According to HSE06, CuAu-ordered AgInSe2 (space group P-4m2) has a calculated band gap of 0.7 eV. In the lab, AgInSe2 (chalcopyrite, I-42d) shows a band gap of 1.24 eV.
At the the study of adsorption in HSE06 (starting from r2SCAN's structures) level, the (0001) facet of C40 TaSi2 shows an adsorption energy of H by HSE06 of -0.439 eV.